Simulation summary

W2MoO9 (Cmmm) / DFT-PBEsol / cell volume per atom: 14.9 A^3/atom
Al2NiTi (I4/mmm, no. 139), +1.5% uniaxial deformation along [001] / DFT-PBEsol / net spin moment: 0.02 μB per atom